Relaxed structures from a DFT study of F on O's site next to Y on Ti's site in TiO2 (I41/amd)

They can include metastable forms, forms that only their symmetry keeps from distorting, and reference structures, such as a clean host or a free molecule. Many lattices were held, and may come from another functional. Learned potentials proposed many of the starting structures, and made any amorphous part.

A supercell with the defect (1 F, 107 O, 53 Ti and 1 Y atoms, charge +1, net moment 1 μB), relaxed in HSE06:
162
Lattice="-3.7775 7.5551 9.5809 -7.5551 3.7775 -9.5809 -13.2214 -1.8888 4.7904" pbc="T T T"
O -15.177 2.829 -6.399
O -11.47 2.835 -6.299
O -7.557 2.841 -6.067
Ti -13.348 2.836 -5.937
Ti -9.69 2.849 -5.903
Ti -5.434 2.837 -5.893
O -13.29 4.728 -5.567
O -9.408 4.707 -5.584
O -16.981 2.843 -4.009
O -13.262 2.833 -3.992
O -9.423 6.597 -4.031
O -9.537 2.838 -3.948
O -5.549 2.835 -3.937
Ti -17.002 4.735 -3.602
Ti -13.241 4.735 -3.599
Ti -9.42 4.728 -3.577
O -11.344 4.718 -3.206
O -7.545 4.697 -3.182
O -15.127 4.757 -3.174
O -20.776 4.72 -1.66
O -13.175 0.923 -1.6
O -9.419 0.918 -1.615
O -5.654 0.925 -1.604
O -1.879 0.966 -1.616
O -17.008 4.692 -1.614
O -13.233 4.674 -1.631
O -9.432 4.685 -1.635
O -5.665 4.74 -1.61
O -13.217 8.48 -1.635
O -9.453 8.474 -1.639
O -16.877 0.946 -1.507
Ti -11.345 4.596 -1.266
Ti -11.337 8.239 -1.294
Ti -11.299 0.895 -1.203
Ti -7.531 0.946 -1.184
Ti -3.761 0.952 -1.192
Ti -18.884 4.727 -1.205
Ti -15.116 4.724 -1.2
Ti -7.551 4.716 -1.19
Ti -15.005 0.95 -1.141
O -11.336 6.486 -0.913
O -18.921 2.82 -0.776
O -15.068 2.843 -0.77
O -11.308 2.781 -0.805
O -7.536 2.828 -0.781
O -3.762 2.839 -0.788
O -18.885 6.604 -0.79
O -15.099 6.614 -0.789
O -7.573 6.608 -0.784
O -11.327 8.336 0.606
O -11.323 4.687 0.728
O -11.321 0.93 0.776
O -7.565 0.94 0.779
O -15.101 0.953 0.804
O -3.81 0.951 0.781
O -18.897 4.722 0.768
O -15.137 4.738 0.772
O -7.549 4.719 0.772
O -15.154 8.498 0.776
Ti -18.887 2.84 1.217
Ti -11.312 2.809 1.193
Ti -7.552 2.832 1.194
Ti -3.782 2.838 1.19
Ti -15.122 2.851 1.192
Ti -11.326 6.538 1.184
Ti -22.658 6.604 1.179
Ti -18.894 6.605 1.195
Ti -15.124 6.615 1.194
Ti -7.552 6.611 1.193
Ti -15.19 10.386 1.2
Y -11.336 10.395 1.184
O -9.436 2.826 1.602
O -5.668 2.84 1.616
O -16.996 2.864 1.615
O -13.218 2.882 1.587
O -20.779 6.614 1.612
O -17.012 6.603 1.622
O -13.229 6.598 1.6
O -9.437 6.585 1.601
O -13.396 10.385 1.766
O -11.321 2.896 3.146
O -11.329 6.632 3.128
O -11.353 -0.929 3.162
O -7.562 2.843 3.168
O -3.777 2.805 3.176
O -15.112 2.9 3.165
O -18.903 6.606 3.173
O -7.557 6.644 3.174
O -15.114 6.664 3.172
Ti -13.231 -0.665 3.504
Ti -13.222 2.982 3.527
Ti -9.491 -0.936 3.607
Ti -16.992 2.848 3.59
Ti -9.442 2.849 3.588
Ti -5.677 2.831 3.588
Ti -1.897 2.828 3.575
Ti -20.785 6.605 3.592
Ti -17.015 6.613 3.591
Ti -9.438 6.616 3.583
Ti -5.66 6.608 3.582
Ti -13.231 6.667 3.564
O -13.219 1.089 3.878
O -9.479 0.955 4.007
O -17.002 4.732 4.009
O -9.438 4.741 4
O -5.68 4.722 3.995
O -13.216 4.797 3.99
O -20.812 8.496 4.039
O -17.06 8.49 4.03
O -13.18 8.532 4.009
O -9.472 8.519 4.018
O -13.218 -0.765 5.4
O -13.216 2.893 5.525
O -17.004 2.839 5.562
O -5.686 2.834 5.561
O -9.439 2.851 5.556
O -20.748 6.605 5.57
O -16.996 6.604 5.575
O -13.206 6.639 5.562
O -9.447 6.62 5.558
O -5.65 6.6 5.569
Ti -13.219 1.036 5.978
Ti -16.997 4.722 5.984
Ti -9.439 4.733 5.981
Ti -5.676 4.723 5.967
Ti -13.211 4.765 6
Ti -20.712 8.496 5.995
Ti -16.983 8.484 5.985
Ti -13.199 8.507 6.013
Ti -9.439 8.496 6.008
O -3.778 4.65 6.336
O -15.116 0.979 6.39
O -11.331 0.99 6.394
O -18.885 4.714 6.408
O -15.106 4.734 6.399
O -11.325 4.742 6.402
O -7.559 4.742 6.402
O -18.851 8.491 6.442
O -15.099 8.475 6.403
O -11.315 8.539 6.41
O -7.544 8.461 6.414
O -22.502 8.497 6.562
O -16.993 4.705 7.96
O -13.214 4.718 7.953
O -9.438 4.722 7.961
Ti -15.112 4.697 8.363
Ti -11.322 4.715 8.379
Ti -7.552 4.719 8.378
F -3.781 6.61 8.542
O -15.092 2.819 8.778
O -18.847 6.6 8.813
O -15.086 6.584 8.794
O -11.328 6.604 8.802
O -7.534 6.611 8.826
O -15.133 4.702 10.35
O -11.343 4.712 10.351
Ti -18.893 6.587 10.764
Ti -15.11 6.584 10.758
Ti -11.364 6.599 10.761
O -17.002 6.657 11.139
O -13.242 6.586 11.191
O -9.5 6.605 11.224
